Calculated properties

Compound	Symmetry	System	Theory	Remark	Nearest-neighbour O–Mg distance, charge state -2 [angstrom]
rutile MgF2	P42/mnm	interstitial O	HSE06	the guest may have taken a host atom's site	1.88